DFT results

When a (010) slab of SnNiCuAg [Ama2] (8.9 Å thick layer) is calculated with r2SCAN meta-GGA, the γ_surf is 0.84 J m-2.

When a slab model of the (001) surface of Ni4Rh3 (slab thickness ca. 12 Å, Miller indices {100} in the underlying cubic lattice, Co substitution at the outermost Rh positions) is calculated with PBEsol+SOC, the magnetic moment is 1.02 Bohr magnetons per atom.

When neutral antisite Ga on the Sb sublattice (site 2 of 2) in Al3Ga3As4Sb2 [Pmm2] (24-site supercell) is calculated with r2SCAN+rVV10 (remark: doubtful), the net spin magnetic moment per cell is 0.465 μ_B and the maximum site-projected spin moment is 0.079 μ_B.

We ran r2SCAN+SOC on Pd5Pt2 [C2/m] and found that its DOS near E_F (about ±0.4 eV) is 1.522 states/eV per atom.

When substitutional Se on the P site (3-fold site) in NiRhP [P31m] (sublattice concentration 1/9) is calculated with rVV10 (remark: doubtful: it includes the strain energy of another functional's geometry), the energy of substitution is 1.41 eV.

When a sheet of Ni2TeSe3 [R-3m] (1 layer) is calculated with DFT-LDA (remark: doubtful), the DOS near E_F (about ±0.2 eV) is 0.526 states/eV per atom.

We ran HSE06 hybrid DFT on VNbO4 [C2/c] and found that its unit-cell parameter a is 6.559 Å, its lattice constant b is 10.29 Å, its c-axis lattice parameter is 4.860 Å, its mass density is 5.708 g/cm^3, its mean nearest-neighbour distance is 1.936 Å and its ∠(a, c) of the conventional cell is 132.5 degrees.

When BaAs2Te2Se6 [P-1] is calculated with PET-OMat-S (machine-learned potential), the B_0 is 13 GPa.

We ran DFT-LDA on SnNiMg14 [P-6m2] and found that its DOS near E_F (about ±0.4 eV) is 0.380 states/eV per atom.

When substitutional Co on the In site (site 1 of 2) in InSb [Cmcm] (8.33% Co substitution) is calculated with DFT-LDA, the DOS near E_F (about ±0.4 eV) is 0.491 states/eV per atom.

We ran r2SCAN meta-GGA on a (100) slab of RuCeSi3 [I4mm] (4.1 Å thick layer) and found that its mean nearest-neighbour distance is 2.514 Å, its geometric slab thickness excluding atomic radii is 2.267 Å and its smallest interatomic separation is 2.365 Å.

We ran DFT (PBEsol) on Mn3Co7Pt2 [Pm] (remark: doubtful) and found that its unit-cell parameter a is 5.068 Å, its lattice constant b is 3.530 Å and its c-axis lattice parameter is 8.001 Å.

When substitutional Zn on the Ag site in Sn2AuCu4Ag [Amm2] (sublattice concentration 1/4) is calculated with r2SCAN meta-GGA, the energy of substitution is -0.17 eV.

When substitutional Mg on the vanadium site in alpha-V2O5 [Pmmn] (sublattice concentration 1/8) is calculated with r2SCAN+rVV10 (remark: doubtful: this method may have relaxed the cell to another structure than the given one), the net spin magnetic moment per cell is 1 μ_B and the maximum site-projected spin moment is 0.450 μ_B.

We ran DD-r2SCANH on substitutional F on the P site in chalcopyrite SnZnP2 [I-42d] (sublattice concentration 1/16) and found that its calculated largest energy gap near the Fermi level is 1.165 eV and its calculated energy separation between the highest filled and lowest empty states is 1.165 eV. Experiment gives undoped SnZnP2 (chalcopyrite, I-42d) a band gap of 1.66 eV (at Γ).

When a (010) slab of MoWGeSi3 [Cmcm] (11.9 Å thick layer) is calculated with HSE06 hybrid DFT, the work function Φ is 4.55 eV.